{"compound": "LiZrRuBi", "space_group": "F-43m", "method": "DD-r²SCANH", "computed minimum direct band gap [eV]": 1.492}
{"compound": "tetragonal KHS", "space_group": "I4/m", "method": "DFT (LDA)", "computed minimum direct band gap [eV]": 3.150}
{"compound": "β-PbO2", "space_group": "P42/mnm", "system": "+0.75% uniaxial strain along [100]", "method": "DFT-HSE06", "computed minimum direct band gap [eV]": 0.506, "strain energy [meV atom⁻¹]": 0.164, "stress along the uniaxial loading direction (positive for tension) [GPa]": 0.533}
{"compound": "rhombohedral Ag2SnGeBr6", "space_group": "R3", "system": "under uniaxial strain of -4.5% in the [0001] direction, other dimensions fixed", "method": "PBEsol+D3(BJ)", "computed minimum direct band gap [eV]": 2.513}
{"compound": "beta-TeO3", "system": "uniaxial strain ε = +0.8% along [0001]", "method": "DFT-HSE06", "computed minimum direct band gap [eV]": 2.873}
{"compound": "tetragonal LuSc3S4F4", "space_group": "I4mm", "system": "+2.25% isotropic strain within the (110) plane", "method": "HISS+SOC", "computed minimum direct band gap [eV]": 2.057, "strain energy [meV atom⁻¹]": 7.663, "mean in-plane normal stress in the tension-positive convention [GPa]": 3.554}
{"compound": "monoclinic In3GaTeS3", "space_group": "Pm", "system": "+1.5% isotropic strain within the (001) plane", "method": "DFT-HSE06", "computed minimum direct band gap [eV]": 2.079}
{"compound": "Al5AsSb4", "space_group": "Imm2", "system": "on the lattice of Ga5AsSb4", "method": "HSEsol", "computed minimum direct band gap [eV]": 1.488}